Computed values

At the DFT (LDA) level, Zr2CuB2 in Cmmm (remark: doubtful: it includes the strain energy of another functional's geometry) shows an E_form of -0.6 eV/atom.
At the DFT-r2SCAN level, Pb2HgSnSe4 in P2/m shows a density of states N(E) averaged over approximately E_F ± 0.2 eV of 0.106 states/eV per atom.
At the DFT-HSE06 level, tetragonal Ti2SiGeO8 in I-4m2 (using the Hf2SiGeO8 cell parameters) shows a calculated band gap of 3.8 eV.
According to PET-OMAD-S (machine-learned potential), Be2Si2Bi3Sb in C2 has an average volume per atom of 26 Å³/atom.
At the vdW-DF-cx level, tetragonal Hf3Rh2Cu intermetallic in P4/mmm shows a calculated band gap of 0.0 eV.
According to DFT-HSE06, ZnInGaTe2Se2 in C2 has an E_form of -0.6 eV/atom.
At the DFT-PBEsol level, hexagonal mercury scandium gold silicide HgScAu2Si2 in P-6m2 (+4.5% (0001) biaxial strain, out-of-plane dimension fixed) shows a density of states N(E) averaged over approximately E_F ± 0.2 eV of 0.314 states/eV per atom, an E(ε) − E(0) of 54.20 meV atom⁻¹ and an average of the two in-plane principal stresses (tension taken as positive) of 9.214 GPa.
According to DFT-r2SCAN, tetragonal Ti2Ru intermetallic in I4/mmm has a room-temperature resistivity of 23 μΩ·cm.
According to DFT-r2SCAN, trigonal thallium cadmium rhodium fluoride TlCdRhF6 in P312 has an E_form of -2.1 eV/atom.
At the MACE-MPA-0 (machine-learned potential) level, tetragonal MgZr2Ti intermetallic in P4/mmm shows an E_form of 0.0 eV/atom.
According to DFT (LDA), BaAuP in P63/mmc has a density of states N(E) averaged over approximately E_F ± 0.2 eV of 0.172 states/eV per atom.
According to DFT-PBEsol, HfZrAu2 in P4mm has an elastic modulus C13 of 119.3 GPa, an elastic modulus C33 of 221.8 GPa, an elastic modulus C44 of 86.88 GPa, a Poisson's ratio (Hill) of 0.307, a polycrystalline longitudinal elastic wave velocity v_l of 4.073 km s⁻¹ and a transverse elastic wave velocity in the polycrystal of 2.150 km s⁻¹.
According to MACE-MPA-0 (machine-learned potential), monoclinic hafnium sulfide Hf5S in C2/m has an E_form of -0.3 eV/atom.
At the DFT-HSE06 level, Cd3ZnS4 in I-42m shows a density of 4.596 g/cm³, a mean nearest-neighbour (NN) spacing of 2.432 Å, a lattice parameter a of 5.772 Å, a unit-cell parameter c of 11.51 Å and an average distance from the S site to its 4 nearest neighbors of 2.500 Å.
At the DFT-PBEsol level, tetragonal calcium tungsten sulfide CaWS4 in I41/a shows an E_form of -0.9 eV/atom.
At the HSE06+D3 level, triclinic Hg3As2Br2 in P-1 shows a density of 6.954 g/cm³, a mean nearest-neighbour (NN) spacing of 2.508 Å, a lattice parameter a of 4.472 Å, a b-axis lattice constant of 6.006 Å, a unit-cell parameter c of 8.556 Å and an average Br nearest-neighbor distance of 2.548 Å.